First-principles data

Calculations on MgNi6Ga8 (R-3) with DFT (r2SCAN) yield a formation enthalpy of -0.40 eV/atom.

With PET-OMAD-S (machine-learned potential), we obtain for HfTaNb (P3m1) a formation enthalpy of 0.06 eV/atom.

With r2SCAN+SOC, we obtain for Sc2SbBi (Pbcm) (remark: doubtful: it includes the strain energy of another functional's geometry) a formation enthalpy of -0.99 eV/atom.

Calculations on ordered CdS0.6Te0.4 (R3m) with DFT (r2SCAN) yield a formation enthalpy of -0.67 eV/atom.

Calculations on ordered KI1.5Br0.5 (C2/m) with DFT (r2SCAN) yield a formation enthalpy of -1.25 eV/atom.

Calculations on Mg6Si3Ge (Amm2) with DFT (PBEsol) yield a formation enthalpy of -0.11 eV/atom.

Calculations on CaAuBiSe3 (P21/m) with DFT (PBEsol) yield a formation enthalpy of -0.75 eV/atom.

With r2SCAN+D3(BJ), we obtain for a two-dimensional crystal of NbSnS4 (C2/m) (1 monolayer) a formation enthalpy of -0.76 eV/atom.

Calculations on VFeP (Pnma) with AM05 (remark: doubtful: it includes the strain energy of another functional's geometry) yield a formation enthalpy of -0.97 eV/atom.

With DFT-LDA, we obtain for a two-dimensional crystal of ordered AuBr0.5I0.5 (P42cm) (1 monolayer) (remark: doubtful: it includes the strain energy of another functional's geometry) a formation enthalpy of -0.16 eV/atom.

Calculations on a two-dimensional crystal of CaPS3 (C2/m) (1 monolayer) with MS-B86bl (remark: doubtful: it includes the strain energy of another functional's geometry) yield a formation enthalpy of -1.05 eV/atom.

With vdW-DF-cx, we obtain for Ta2WMn (P4/mmm) (remark: doubtful: it includes the strain energy of another functional's geometry) a formation enthalpy of -0.15 eV/atom.

With rev-vdW-DF2, we obtain for TaNb4Ti2C7 (R-3m) a formation enthalpy of -0.76 eV/atom.

With DFT (PBEsol), we obtain for BaPdSbO6 (P312) a formation enthalpy of -1.41 eV/atom.

With DFT (r2SCAN), we obtain for TaNb5Ru6 (Immm) a formation enthalpy of -0.34 eV/atom.

With PET-OMat-S (machine-learned potential), we obtain for CuAl2Ru2 (P4/m) a formation enthalpy of -0.40 eV/atom.

With DFT-LDA, we obtain for Ni6SnTeSe (I4mm) (remark: doubtful: it includes the strain energy of another functional's geometry) a formation enthalpy of -0.15 eV/atom.

Calculations on Y3RhIn2Al3 (P-62m) with PET-MAD-S 1.6 (machine-learned potential) yield a formation enthalpy of -0.78 eV/atom.

With DFT (PBEsol), we obtain for BaPb5HfO8 (Immm) a formation enthalpy of -1.74 eV/atom.

With hybrid DFT (HSE06), we obtain for MgBiO3 (R-3) a formation enthalpy of -1.57 eV/atom.

Calculations on InAl4AsP4 (Imm2) with DFT (r2SCAN) yield a formation enthalpy of -0.65 eV/atom.

Calculations on Hf3SnO8 (P2) with DFT (PBEsol) yield a formation enthalpy of -3.17 eV/atom.

With r2SCAN+SOC, we obtain for W4Pt5Cu (P4/mmm) (remark: doubtful: it includes the strain energy of another functional's geometry) a formation enthalpy of -0.18 eV/atom.

Calculations on Hf2PSe (R3m) with vdW-DF3-opt2 (remark: doubtful: it includes the strain energy of another functional's geometry) yield a formation enthalpy of -1.21 eV/atom.

With SevenNet-l3i5 (machine-learned potential), we obtain for SrCaSnO4 (Cmcm) a formation enthalpy of -2.35 eV/atom.

With SevenNet-0 (machine-learned potential), we obtain for Co5Ag3 (Imm2) a formation enthalpy of 0.37 eV/atom.

With BEEF-vdW, we obtain for Sc3Ir2Cu (P4/mmm) (remark: doubtful: it includes the strain energy of another functional's geometry) a formation enthalpy of -0.80 eV/atom.

Calculations on Ru4Co4Si3Ge (Pm) with PET-OMat-S (machine-learned potential) yield a formation enthalpy of -0.31 eV/atom.

With WC, we obtain for LaNi4Zn2 (I4/mmm) (remark: doubtful: it includes the strain energy of another functional's geometry) a formation enthalpy of -0.26 eV/atom.

Calculations on 1T'-tantalum(IV) telluride with rVV10 yield a formation enthalpy of -0.28 eV/atom.

Calculations on Rb2In2SeS3 (Pm) with SevenNet-l3i5 (machine-learned potential) yield a formation enthalpy of -0.86 eV/atom.

Calculations on Na2Li2ZrSO3 (Cm) with DFT (PBEsol) yield a formation enthalpy of -2.11 eV/atom.